First-principles data

zinc-blende ZnS (F-43m), As migration by the interstitial mechanism, path: the lowest for long-range travel, charge -1
functional: DFT (PBEsol)
remark: a rival form or path lies close; not checked against measurements
migration volume ΔVm = ∂Em/∂P: -3.2 Å3
rate of change of the diffusion barrier with equibiaxial tensile strain in the (001) plane, lowest value over orientations: -41 meV/%
biaxial strain sensitivity of the activation energy for migration, (001) plane, tension positive, signed maximum over orientations: 119 meV/%
minimum strain derivative of the migration barrier over orientations, uniaxial stress along [110] (tensile strain positive): -21 meV/%
highest change in migration barrier per unit tensile strain over all orientations, uniaxial stress along [110]: 84 meV/%

θ-TaN (P-6m2), migration of the Ni_Ta–V_Ta pair, path: the lowest for long-range travel within one plane
functional: DFT (r2SCAN)
remark: a rival form or path lies close; not checked against measurements
migration volume ΔVm = ∂Em/∂P: 1.4 Å3
slope of migration energy vs. tensile biaxial strain in the (001) plane: -195 meV/%
minimum strain derivative of the migration barrier over orientations, uniaxial stress along [100] (tensile strain positive): -111 meV/%
highest change in migration barrier per unit tensile strain over all orientations, uniaxial stress along [100]: 14 meV/%

wurtzite GaN (P63mc), Mo migration by the interstitial mechanism, path: the lowest for long-range travel within one plane, charge +2
functional: DFT (PBEsol)
remark: a rival form or path lies close; not checked against measurements
migration volume ΔVm = ∂Em/∂P: 4.9 Å3

3C-SiC (F-43m), migration of the P_Si–V_Si pair, path: the lowest for long-range travel, charge 0
functional: DFT (PBEsol)
remark: a rival form or path lies close; not checked against measurements
migration volume ΔVm = ∂Em/∂P: 8.9 Å3
rate of change of the diffusion barrier with equibiaxial tensile strain in the (001) plane, lowest value over orientations: -260 meV/%
biaxial strain sensitivity of the activation energy for migration, (001) plane, tension positive, signed maximum over orientations: 43 meV/%
minimum strain derivative of the migration barrier over orientations, uniaxial stress along [110] (tensile strain positive): -138 meV/%
highest change in migration barrier per unit tensile strain over all orientations, uniaxial stress along [110]: 94 meV/%

alpha-quartz GeO2, magnesium interstitial migration, path: the lowest for long-range travel along one line, charge +2
functional: DFT (r2SCAN)
remark: a rival form or path lies close; not checked against measurements
migration volume ΔVm = ∂Em/∂P: 3.0 Å3
slope of migration energy vs. tensile biaxial strain in the (001) plane: -37 meV/%
minimum strain derivative of the migration barrier over orientations, uniaxial stress along [100] (tensile strain positive): -32 meV/%
highest change in migration barrier per unit tensile strain over all orientations, uniaxial stress along [100]: 27 meV/%

W (Im-3m), migration of the Ni_W–V_W pair, path: the lowest for long-range travel
functional: RPBE
remark: the same calculation in PBEsol missed its lab check
migration volume ΔVm = ∂Em/∂P: 0.1 Å3
rate of change of the diffusion barrier with equibiaxial tensile strain in the (110) plane, lowest value over orientations: -54 meV/%
biaxial strain sensitivity of the activation energy for migration, (110) plane, tension positive, signed maximum over orientations: 37 meV/%
minimum strain derivative of the migration barrier over orientations, uniaxial stress along [100] (tensile strain positive): -11 meV/%
highest change in migration barrier per unit tensile strain over all orientations, uniaxial stress along [100]: 4 meV/%

bixbyite Sc2O3, migration of the Sn_Sc–V_Sc pair, path: the lowest for long-range travel, charge -2
functional: DFT (PBEsol)
remark: a rival form or path lies close; not checked against measurements
migration volume ΔVm = ∂Em/∂P: 1.7 Å3
rate of change of the diffusion barrier with equibiaxial tensile strain in the (001) plane, lowest value over orientations: -190 meV/%
biaxial strain sensitivity of the activation energy for migration, (001) plane, tension positive, signed maximum over orientations: 101 meV/%
minimum strain derivative of the migration barrier over orientations, uniaxial stress along [110] (tensile strain positive): -155 meV/%
highest change in migration barrier per unit tensile strain over all orientations, uniaxial stress along [110]: 63 meV/%

rock-salt ZrN (Fm-3m), migration of the Ni_Zr–V_Zr pair, path: the lowest for long-range travel
functional: DFT (r2SCAN)
remark: a rival form or path lies close; not checked against measurements
migration volume ΔVm = ∂Em/∂P: 5.0 Å3
rate of change of the diffusion barrier with equibiaxial tensile strain in the (001) plane, lowest value over orientations: -152 meV/%
biaxial strain sensitivity of the activation energy for migration, (001) plane, tension positive, signed maximum over orientations: -111 meV/%
minimum strain derivative of the migration barrier over orientations, uniaxial stress along [100] (tensile strain positive): -69 meV/%
highest change in migration barrier per unit tensile strain over all orientations, uniaxial stress along [100]: -35 meV/%

wurtzite ZnO (P63mc), S migration by the interstitial mechanism, path: the lowest for long-range travel within one plane, charge +2
functional: hybrid DFT (HSE06)
remark: a rival form or path lies close; not checked against measurements
migration volume ΔVm = ∂Em/∂P: -6.3 Å3
slope of migration energy vs. tensile biaxial strain in the (001) plane: 94 meV/%
minimum strain derivative of the migration barrier over orientations, uniaxial stress along [100] (tensile strain positive): 12 meV/%
highest change in migration barrier per unit tensile strain over all orientations, uniaxial stress along [100]: 34 meV/%

alpha-Co, migration of the W_Co–V_Co pair, path: the lowest for long-range travel
functional: DFT (PBEsol)
remark: the same calculation in RPBE missed its lab check
migration volume ΔVm = ∂Em/∂P: 1.1 Å3
slope of migration energy vs. tensile biaxial strain in the (001) plane: -20 meV/%
minimum strain derivative of the migration barrier over orientations, uniaxial stress along [100] (tensile strain positive): -45 meV/%
highest change in migration barrier per unit tensile strain over all orientations, uniaxial stress along [100]: 57 meV/%

m-ZrO2, silver interstitial migration, path: the lowest for long-range travel, charge +2
functional: DFT (r2SCAN)
remark: a rival form or path lies close; not checked against measurements
migration volume ΔVm = ∂Em/∂P: 13.4 Å3

Ag (Fm-3m), migration of the Zn_Ag–V_Ag pair, path: the lowest for long-range travel
functional: DFT (PBEsol)
remark: a rival form or path lies close; this method missed its lab check
migration volume ΔVm = ∂Em/∂P: 2.2 Å3
rate of change of the diffusion barrier with equibiaxial tensile strain in the (111) plane, lowest value over orientations: -24 meV/%
biaxial strain sensitivity of the activation energy for migration, (111) plane, tension positive, signed maximum over orientations: -1 meV/%
minimum strain derivative of the migration barrier over orientations, uniaxial stress along [100] (tensile strain positive): -48 meV/%
highest change in migration barrier per unit tensile strain over all orientations, uniaxial stress along [100]: 20 meV/%